DFT results

Within PBEsol, a neutral Sb monovacancy (V_Sb) (site 3 of 3) in Ga₆AlAs₄Sb₃ (Cm, monoclinic) (42-atom cell) is found to have a mean radial shift ⟨Δr⟩ of the defect's first neighbours (negative if inward) of -0.360 Å and a largest displacement magnitude among host-lattice atoms of 0.582 Å.
Within LDA, the (0 0 1) face of NbNi₄ intermetallic (Imma, orthorhombic) (12.2 Å film) is found to have a density of states within about 0.2 eV of the Fermi energy of 0.765 states/eV per atom.
Within optB88-vdW, neutral interstitial H (Hᵢ) in Hf₉In₂Al intermetallic (P4/mmm, tetragonal) (24-atom cell, from the pure elements) (remark: doubtful: it includes the strain energy of another functional's geometry) is found to have a ΔE_f of -0.54 eV.
ZrTi₃Nb₃ intermetallic (P2₁/m, monoclinic) was studied in PBEsol, where its ΔE_f equals 0.06 eV per atom.
Within HSE06, the (1 1 0) face of Ta₂Ni₅ intermetallic (Ibam, orthorhombic) (11.0 Å film) (remark: doubtful: it includes the strain energy of another functional's geometry) is found to have a surface formation energy of 2.38 J/m2.
Within BEEF-vdW, Ga on the In site (Ga_In) in BaCu₂In intermetallic (R-3m, rhombohedral) (1 in 8) (remark: doubtful: it includes the strain energy of another functional's geometry) is found to have a ΔE_sub of -0.20 eV.
Within r2SCAN, the (10-11) face of lanthanum copper phosphide (LaCu₂P₂) (P-3m1, trigonal) (12.1 Å film) is found to have a density of states within about 0.2 eV of the Fermi energy of 0.672 states/eV per atom.
Within TM, the (001) surface of YWN3 (Cmcm) (12.0 Å film) is found to have a calculated direct band gap of 2.016 eV.
Within HSE06, Ga₃AlP₂Sb₂ (R3m, rhombohedral) (remark: doubtful: it includes the strain energy of another functional's geometry) is found to have a ΔE_f of -0.31 eV per atom.
Li₆Zn₅Sn intermetallic (Immm, orthorhombic) was studied in r2SCAN, where its average volume per atom equals 15.2 Å^3/atom.
yttrium scandium indium carbide (YSc₂InC) (P4/mmm, tetragonal) was studied in HSEsol, where its density of states within about 0.4 eV of the Fermi energy equals 0.147 states/eV per atom, its modulus of rigidity (Hill average) equals 87.27 GPa, its Hill Young's modulus E_H equals 203.9 GPa, its C11 equals 220.5 GPa, its C12 equals 56.64 GPa and its C13 equals 33.51 GPa.
Zn substituting for Ga (4-fold site) in Sr2Pt4Ga3Si (C222) (1 in 9) was studied in r2SCAN, where its lattice constant c equals 9.917 Å, its ⟨d⟩ from the doped site to its 4 NNs equals 2.521 Å and its per-atom volume change ΔV/V_0 equals -0.081 %.
Within TASK, Ba3Au2In7 (R-3m) is found to have a density of states within about 0.4 eV of the Fermi energy of 0.423 states/eV per atom.
As on the Sb site (As_Sb) in tetradymite-type Sb₂SeTe₂ (7.14% As) was studied in vdW-DF2, where its calculated ε(lowest unoccupied) − ε(highest occupied) equals 0.155 eV.
Within r²SCAN+SOC, ordered Ba₀.₅Sr₀.₅Au₂(1 0 0) (Immm, orthorhombic) (4.7 Å film) (remark: doubtful) is found to have a density of states within about 0.2 eV of the Fermi energy of 0.309 states/eV per atom.
Within r²SCAN+rVV10, Mg7CoGe6O21 (R-3) (middle pair) is found to have a calculated largest E_g near the Fermi energy of 1.678 eV and a calculated ε(lowest unoccupied) − ε(highest occupied) of 0.655 eV.
The (1 0 1) face of Co₂Ni intermetallic (I4₁/amd, tetragonal) (10.3 Å film) was studied in PBEsol, where its density of states within about 0.2 eV of the Fermi energy equals 1.126 states/eV per atom, its spin polarization ratio near the Fermi energy equals -75.70 % and its maximum spin magnetic moment on a single atom equals 1.896 μB.
Within PET-OMat-S (machine-learned potential), CrMo₂CN₂ (P-6m2, hexagonal) is found to have a lowest optical phonon frequency at Γ (imaginary shown as negative) of 137.5 1/cm.
The (0 1 0) face of Ag₄CuIn intermetallic (Amm2, orthorhombic) (4.4 Å film) was studied in r2SCAN, where its mean NN distance equals 2.708 Å, its vertical distance between the film's topmost and bottommost nuclei equals 3.443 Å and its closest atom–atom distance equals 2.328 Å.
Ti substituting for Ru in RuTlF6 (R-3) (1 in 4) was studied in HSE06 (remark: doubtful: it includes the strain energy of another functional's geometry), where its ΔE_sub equals -5.92 eV.
Within PBEsol, neutral interstitial C (Cᵢ) in TiV₄Cr intermetallic (C2/m, monoclinic) (24-atom cell) is found to have a density of states within about 0.4 eV of the Fermi energy of 1.333 states/eV per atom.
Within r²SCAN+SOC, Zn on the Ga site (Zn_Ga) (5-fold site) in Ca₂Pt₄AgGa₃ intermetallic (P-4m2, tetragonal) (1 in 12) is found to have a density of states within about 0.4 eV of the Fermi energy of 0.350 states/eV per atom.
hafnium iridium germanide (HfIrGe) (Pnma, orthorhombic) was studied in PBEsol, where its density of states within about 0.4 eV of the Fermi energy equals 0.524 states/eV per atom.
Within HSE06, a neutral In-on-Ca antisite defect (In_Ca) in calcium indium titanium oxide (CaIn₂TiO₆) (R3, rhombohedral) (40-atom cell) is found to have a calculated largest E_g near the Fermi energy of 3.786 eV and a calculated ε(lowest unoccupied) − ε(highest occupied) of 0.000 eV.
Fe₂Al intermetallic (P-3m1, trigonal) was studied in PBEsol+SOC, where its density of states within about 0.2 eV of the Fermi energy equals 0.592 states/eV per atom, its maximum spin magnetic moment on a single atom equals 2.102 μB and its maximum on-site orbital magnetic moment (absolute value) equals 0.040 μB.
Within PBEsol, Ni on the Ag site (Ni_Ag) in α′-Ag₃In (1 in 24) is found to have a ΔE_sub of 0.38 eV.
ordered Ta₀.₅Nb₀.₅N (P-3m1, trigonal) was studied in PBEsol, where its C33 equals 824.2 GPa, its C44 equals 285.1 GPa and its Poisson's ratio (Voigt–Reuss–Hill average) equals 0.249.
phi-Mn₃Al₁₀ was studied in LDA, where its density of states within about 0.4 eV of the Fermi energy equals 0.508 states/eV per atom, its spin polarization ratio near the Fermi energy equals 8.47 % and its maximum spin magnetic moment on a single atom equals 0.912 μB.
A neutral Pt vacancy in PtAlO4 (I41md) (24-atom cell, from the pure elements) was studied in HSE06 (remark: doubtful: it includes the strain energy of another functional's geometry), where its ΔE_f equals 10.39 eV.
Pd substituting for Cu in stannite Cu2CdSnSe4 (I-42m) (1 in 8) was studied in r2SCAN, where its lattice parameter a equals 5.844 Å, its lattice constant c equals 11.59 Å, its ⟨d⟩ from the doped site to its 4 NNs equals 2.501 Å and its per-atom volume change ΔV/V_0 equals 0.771 %.
Within MACE-MPA-0 (machine-learned potential), N substituting for O (next to 2 Sb) in Ba3AlSb2O9 (P-3m1) (1 in 18) is found to have a ΔE_sub of 3.73 eV.
A neutral Si-on-Sn antisite defect (Si_Sn) in SnGeSi (P-3m1, trigonal) (24-atom cell, from the pure elements) was studied in HSE06 (remark: doubtful: it includes the strain energy of another functional's geometry), where its ΔE_f equals -0.23 eV.